monoclinic Ba5Sr5Mg2 (space group C2/m), neutral V_{Mg} center, 36-atom supercell | r2SCAN+D3(BJ) | density of states within about 0.4 eV of the Fermi level 1.347 states/eV per atom
hexagonal NpIrSn (space group P-62m), (10-10) slab, thickness t = 6.3 Å | PBEsol+SOC | density of states within about 0.2 eV of the Fermi level 2.264 states/eV per atom | largest spin moment on one atom 3.403 μB | largest orbital moment on one atom, in size 3.516 μB
rhombohedral BaIrGa2 (space group R-3m), (11-20) slab, thickness t = 6.4 Å | vdW-DF3-opt1 | density of states within about 0.2 eV of the Fermi level 0.822 states/eV per atom
Mg2SnSiN4 (space group I-42m), In substituting for Si, 1 in 5 | PET-OMAD-S (machine-learned potential) | substitution energy 4.48 eV
monoclinic GaAl2P2Sb (space group Cm), neutral P_{Sb} center, 54-atom supercell | HISS | theoretical widest gap near the Fermi level 1.911 eV | theoretical gap between filled and empty levels 1.911 eV
SnZn3S4 (space group P-43m) | HISS+SOC | electron effective mass 0.63 electron masses
CsReF6 (space group R-3), Cl substituting for F, 1 in 18 | r2SCAN | net spin moment of the cell 6 μB | largest spin moment on one atom 1.654 μB
hcp Ca (space group P63/mmc), (0001) surface, 12.8 Å film | r2SCAN+D4 | work function 3.15 eV; vs measured: Ca (Fm-3m): work function = 2.87 eV (photoelectric)
Sc4RhPd2In (space group R-3m), neutral In-on-Pd antisite, 32-atom cell, from the pure elements | r2SCAN | formation energy 0.99 eV
tetragonal Ti2CoPd (space group P4/mmm) | MACE-MPA-0 (machine-learned potential) | lowest optical phonon at the zone centre (negative if imaginary) 78.66 cm⁻¹
monoclinic In3Al2PSb4 (space group Cm) | MACE-MPA-0 (machine-learned potential) | lowest optical phonon at the zone centre (negative if imaginary) 39.56 cm⁻¹
rhombohedral Cd3ZnSTe3 (space group R3m) | MACE-MPA-0 (machine-learned potential) | bulk modulus 40 GPa
LiYbPb (space group P-6m2) | HSE06 (remark: doubtful: it includes the strain energy of another functional's geometry) | formation energy -0.51 eV per atom
triclinic In2AlPAs2 (space group P1), Si_{Al} center (next to 4 As), sublattice concentration 1/4 | PBEsol (remark: doubtful) | net spin moment of the cell 0.091 μB | largest spin moment on one atom 0.013 μB
tetragonal Y2Sc3In3N8 (space group P-4m2), P_{N} center (next to 2 In, 2 Sc and 2 Y), sublattice concentration 1/16 | r2SCAN | lattice constant a 4.759 Å | lattice constant c 9.365 Å | mean distance from the doped site to its 6 nearest neighbours 2.501 Å | change in volume per atom 4.124 %
monoclinic Nb3WMo2 (space group Cm) | r2SCAN | formation energy -0.10 eV per atom
SnTiO3, neutral V_{Sn} center in a sheet, 30-atom supercell | r2SCAN (remark: doubtful) | ionization energy 6.10 eV
monoclinic AuSb3Se3 (space group P21/m) | r2SCAN | lattice constant a 8.136 Å | lattice constant b 3.990 Å | lattice constant c 11.48 Å
trigonal WMo2S5Te (space group P3m1), As_{Te} center, sublattice concentration 1/7 | vdW-DF2 (remark: doubtful: the moment doesn't fit the electron count, so bands are partly filled on this k-mesh) | net spin moment of the cell 0.566 μB | largest spin moment on one atom 0.038 μB
spinel ZnGa2O4 (space group Fd-3m), Rh substituting for Zn, 12.5% Rh | PBEsol+DMFT | largest lasting moment of a d shell in the paramagnet 2.666 μB | largest instantaneous moment of a d shell 2.722 μB
trigonal FeCo3Pd2 (space group P-3m1), (10-10) slab, thickness t = 6.8 Å | HSE06 | work function 4.46 eV
hexagonal InGaS3 (space group P61), Cd_{In} center, sublattice concentration 1/6 | r2SCAN | substitution energy 1.53 eV
tetragonal LaPd5Al2 (space group I4/mmm), (100) slab, thickness t = 8.3 Å | r2SCAN | surface energy 1.43 J/m²
thortveitite-type Sc2Ge2O7, C_{Ge} center, sublattice concentration 1/6 | optB88-vdW (remark: doubtful: it includes the strain energy of another functional's geometry) | substitution energy 2.53 eV
orthorhombic KTlSe3 (space group Cmc21), (110) slab, thickness t = 6.0 Å | HISS+SOC | theoretical band gap 2.59 eV
monoclinic InSb3S6 (space group P21/m), 2D sheet, 2 layers thick | rVV10 (remark: doubtful: the cells may differ in a second way, such as a distortion that only some of them made, so their differences needn't come from the stated change) | theoretical band gap 0.74 eV
rhombohedral In7GaSe8 (space group R3m) | PET-MAD-S 1.6+D3(BJ) (machine-learned potential) | elastic constant C44 10.07 GPa | Poisson's ratio (Hill average) 0.271
Sc2MnRh5B2 (space group P4/mbm), Cr substituting for Mn, 1 in 4 | PET-OMat-S (machine-learned potential) (remark: not the ground state) | substitution energy 0.59 eV
orthorhombic Ca3VN3 (space group Cmcm), (001) slab, thickness t = 12.5 Å | HISS (remark: doubtful: it includes the strain energy of another functional's geometry) | surface energy 0.98 J/m²
trigonal Y3AsS2 (space group P-3m1), (10-10) slab, thickness t = 3.4 Å | r2SCAN (remark: doubtful) | work function 4.32 eV
tetragonal Ta3W4Mo (space group P4/mmm) | optPBE-vdW | density of states within about 0.2 eV of the Fermi level 0.479 states/eV per atom
orthorhombic Sc2S3 (space group Fddd), (001) slab, thickness t = 10.9 Å | r2SCAN+D3(BJ) | theoretical smallest direct gap 1.898 eV; vs measured: bulk Sc2S3 (Fddd): band gap = 2.8 eV